We ran PBE on a free-standing 2D crystal of GaSe (under an in-plane biaxial strain of -0.8%) and found that its elastic strain energy is 1.313 meV atom⁻¹ and its mean normal membrane stress (tension positive) is -0.713 N/m.